DFT results

WC predicts that hexagonal germania has a formation enthalpy of -1.58 eV per atom. In the lab, GeO2 (P3221) shows a formation enthalpy of -131.7 kcal/mol (quartz type). SevenNet-l3i5 (machine-learned potential) gives WVSe3Te [P3m1] (remark: doubtful: it includes the strain energy of another functional's geometry) a formation enthalpy of -0.52 eV per atom. r2SCAN gives NiFe7N2 [P4/mmm] (remark: doubtful: it includes the strain energy of another functional's geometry) a formation enthalpy of -0.06 eV per atom. LDA gives Sr2TiNbO6 [P4/mmm] (remark: doubtful: it includes the strain energy of another functional's geometry) a formation enthalpy of -3.42 eV per atom. PBEsol gives CsCuI3 [C222_1] a formation enthalpy of -0.87 eV per atom. PBE gives Cr3B2Ge [P63/mmc] a formation enthalpy of -0.07 eV per atom. PET-OMat-S (machine-learned potential) gives Ru4Ge3Pb [R3] a formation enthalpy of 0.02 eV per atom. PBE gives Mn2SbCd [P-6m2] a formation enthalpy of 0.31 eV per atom. r2SCAN predicts that a freestanding sheet of Mo3SnSe8 (remark: doubtful: it includes the strain energy of another functional's geometry) has a formation enthalpy of -0.39 eV per atom. r²SCAN+D3(BJ) gives BiSbS3 [Cm] a formation enthalpy of -0.39 eV per atom. SevenNet-l3i5+D3(BJ) (machine-learned potential) predicts that NaLiTa2Se6 [R32] has a formation enthalpy of -0.71 eV per atom. PBE gives Lu6AuHg [Pm-3] a formation enthalpy of -0.17 eV per atom. PBE+D3 gives InAlSb2 [Amm2] (remark: doubtful: it includes the strain energy of another functional's geometry) a formation enthalpy of 0.05 eV per atom. PBEsol predicts that Zn2SnSiN4 [Pc] (remark: doubtful: it includes the strain energy of another functional's geometry) has a formation enthalpy of -0.41 eV per atom. PBE predicts that BaSrCrBiSe6 [F-43m] has a formation enthalpy of -0.76 eV per atom. PBE gives NiCu5Al2 [R-3m] a formation enthalpy of -0.22 eV per atom.